First-principles data

compound  case  theory  remark  q<sub>B</sub>(reacting Co, TS) from Bader charge analysis [e]  q<sub>B</sub>(reacting C, TS) from Bader charge analysis [e]  q<sub>B</sub>(reacting H, TS) from Bader charge analysis [e]
clean (0001) facet of Co  reaction Ru(tmm)(CO)3 → C7H5O3Ru* + H* (by C-H scission; Ru(tmm)(CO)3 = tricarbonyl(trimethylenemethane)ruthenium) at a full inhibitor layer of acetylacetone (enol) (bound by Hacac → C5H7O2* + ½ H2; 2.7 per nm²), less one molecule per cell,, A = 1.47 nm² per cell  r²SCAN+rVV10  an unconfirmed saddle; the inhibitors move aside, over an unknown barrier  0.07  -0.42  -0.10